Computed values

monolayer MoS2 capped with amorphous HfO2, O atom (bonded to 1 O at 1.44 Å and 1 Hf at 2.02 Å with an angle of 107°; 0.0 Å from the defect's centre; 2.4 Å into the amorphous HfO2 from the interface) at an O dangling bond (backed by one Hf) (charge +1; 2.4 Å into the amorphous HfO2 from the interface) in a stack by HSE06 ΔSCF on HSE06+D3(BJ) geometries (remark: atoms' shifts narrowly missed their lab check; one small model of the interface; atoms move off their sites) → core-level O 1s binding-energy shift (relative to the same atom without the defect) 1.75 eV
free-standing (011) slab of polar orthorhombic (Pca21) HfO2 with 8 cation layers, polarization along c, per 37 Å² cell: 2 H2O on each side, 1 H⁺ removed from the positive side and added to the negative side by r2SCAN+rVV10 (remark: not checked against measurements) → mean bond length of H2O bound to 1 cation (at the polarization's negative face) 2.29 Å, mean Bader charge of H2O bound to 1 cation (at the polarization's negative face) 0.03 e